First-principles data

r2SCAN gives NaMgBeF5 (C2/c) an electron effective mass me* at 15° from c of 0.59 mₑ and an electron effective mass perpendicular to that direction of 0.60 mₑ.